Simulation summary

PdAuS2 (R-3m) was studied in HSE06 hybrid DFT, where its magnitude of the largest Pd magnetic moment within atomic spheres equals 0.50 μB.
AgMnF5 (C2/c) was studied in HSE06 hybrid DFT, where its magnitude of the largest Mn magnetic moment within atomic spheres equals 2.95 μB and its magnitude of the largest Ag magnetic moment within atomic spheres equals 0.32 μB.
Fr2CeAgI6 (Fm-3m) was studied in HSE06 hybrid DFT, where its magnitude of the largest Ce magnetic moment within atomic spheres equals 1.01 μB.
CsRbCuF6 (C2) was studied in HSE06 hybrid DFT, where its magnitude of the largest Cu magnetic moment within atomic spheres equals 0.53 μB and its magnitude of the largest F magnetic moment within atomic spheres equals 0.13 μB.
Mg2CoI6 (P-31m) was studied in HSE06 hybrid DFT, where its magnitude of the largest Co magnetic moment within atomic spheres equals 2.66 μB.
In the lab, LiFeO2 (I41/amd) shows an ordered moment of 4.5 μB (tetragonal, for Fe, 77 K). gamma-LiFeO2 was studied in HSE06 hybrid DFT, where its magnitude of the largest Fe magnetic moment within atomic spheres equals 4.01 μB and its magnitude of the largest O magnetic moment within atomic spheres equals 0.10 μB.
CsCe2Br7 (Pnma) was studied in HSE06 hybrid DFT, where its magnitude of the largest Ce magnetic moment within atomic spheres equals 0.99 μB.
Cs3U2Ge2O11 (P21/c) was studied in HSE06 hybrid DFT, where its magnitude of the largest U magnetic moment within atomic spheres equals 0.84 μB.